| compound | space group | system | method | remark | result |
|---|---|---|---|---|---|
| α-alumina | - | (Mg_Al + V_O) complex, net spin 1 μB at charge 0 and 0 μB at charge -1 | DD-r²SCAN | such barriers missed their lab check, and real ones can be far lower | classical electron-capture energy barrier from the crossing of the configuration-coordinate curves, initial charge 0 1.29 eV; Marcus barrier for electron capture in charge state 0 1.01 eV |
| ordered Hf0.5Zr0.5O2 | Pc | Au_Hf, net spin 0 μB at charge -1 and 1 μB at charge -2 | HISS | the host also self-traps holes; such barriers missed their lab check, and real ones can be far lower | ΔE_b for hole capture, q = -2 (classical, from potential energy curves along the configuration coordinate) 0.96 eV; Marcus activation energy for hole capture by the defect in charge state -2 0.70 eV |
| m-hafnium oxide | - | (Ta_Hf + H_i) complex, net spin 0 μB at charge 0 and 1 μB at charge -1 | DFT (r2SCAN) | from an extrapolated curve; such barriers missed their lab check, and real ones can be far lower | classical electron-capture energy barrier from the crossing of the configuration-coordinate curves, initial charge 0 0.05 eV; Marcus barrier for electron capture in charge state 0 0.06 eV |
| β-gallium oxide | C2/m | (Al_Ga + V_O) complex, on the Ga site with 6 O neighbours at a mean 2.00 Å and the O site with 4 Ga neighbours at a mean 2.01 Å, net spin 0 μB at charge +2 and 1 μB at charge +1, in a metastable form at charge +1 | hybrid DFT (HSE06) | one charge is never the lowest (negative U); it has rearranged away from the named sites; the pair isn't bound at some charges; from an extrapolated curve; such barriers missed their lab check, and real ones can be far lower | classical electron-capture energy barrier from the crossing of the configuration-coordinate curves, initial charge +2 0.10 eV; Marcus barrier for electron capture in charge state +2 0.12 eV |
| monoclinic zirconia | P2_1/c | Tc_Zr, net spin 1 μB at charge +2 and 2 μB at charge +1 | hybrid DFT (HSE06) | the host also self-traps holes; such barriers missed their lab check, and real ones can be far lower | ΔE_b for hole capture, q = +1 (classical, from potential energy curves along the configuration coordinate) 0.02 eV; Marcus activation energy for hole capture by the defect in charge state +1 0.01 eV |
| IGZO | P2/m | (Al_Zn + V_In) complex, with its cations ordered, on the In site with 6 O neighbours at a mean 2.19 Å, net spin 1 μB at charge +1 and 2 μB at charge 0, in a metastable form at charge +1 | hybrid DFT (HSE06) | the same atoms are lower as another defect; may be a broken-symmetry spin state; one charge is never the lowest (negative U); the spin is unsure; the carrier's state changes on the way, so the curve is extrapolated; the carrier changes its orbital on the way; from an extrapolated curve; such barriers missed their lab check, and real ones can be far lower | classical electron-capture energy barrier from the crossing of the configuration-coordinate curves, initial charge +1 0.28 eV; Marcus barrier for electron capture in charge state +1 0.37 eV |
| β-silicon nitride | - | (Mg_Si + Si_N) complex, on the N site with 3 Si neighbours at a mean 1.73 Å, net spin 1 μB at charge 0 and 0 μB at charge -1, in a metastable form at charge 0 | HISS | it has rearranged away from the named sites; such barriers missed their lab check, and real ones can be far lower | classical electron-capture energy barrier from the crossing of the configuration-coordinate curves, initial charge 0 0.82 eV; Marcus barrier for electron capture in charge state 0 0.55 eV; Marcus activation energy for hole capture by the defect in charge state -1 1.86 eV |
| α-gallium nitride | - | (Li_Ga + Mg_Ga) complex, net spin 1 μB at charge 0 and 2 μB at charge -1, in a metastable form at charge 0 | HISS | may be a broken-symmetry spin state; the carrier's state changes on the way, so the curve is extrapolated; from an extrapolated curve; such barriers missed their lab check, and real ones can be far lower | classical electron-capture energy barrier from the crossing of the configuration-coordinate curves, initial charge 0 1.51 eV |